DFT results

- CsBe4P3 (P4/mmm): strained cells' levels (r2SCAN, without spin-orbit coupling) conduction-band deformation potential 3.5 eV
- La(CN$_2$)Cl (P2$_1$/m, monoclinic): strained cells' levels (r2SCAN, without spin-orbit coupling) conduction-band deformation potential 1.9 eV
- CuCdAlTe$_3$ (Cm, monoclinic): strained cells' levels (r2SCAN, without spin-orbit coupling) conduction-band deformation potential 5.4 eV
- CsLiZnS$_2$ (I$\bar{4}$m2, tetragonal): strained cells' levels (r2SCAN, without spin-orbit coupling) conduction-band deformation potential 3.8 eV
- Mg4ZnSe5 (P21), temperature: 900, bands: hse06, carriers: electrons, doping: 19: strained cells' levels (r2SCAN, without spin-orbit coupling) conduction-band deformation potential 3.8 eV
- zinc-blende CdSe (F-43m): strained cells' levels (r2SCAN, without spin-orbit coupling) conduction-band deformation potential 4.1 eV
- BiSb$_3$Te$_6$ (R3m, rhombohedral): strained cells' levels (r2SCAN, without spin-orbit coupling) conduction-band deformation potential 3.1 eV
- Si3As4 (P-43m): strained cells' levels (r2SCAN, without spin-orbit coupling) conduction-band deformation potential 2.0 eV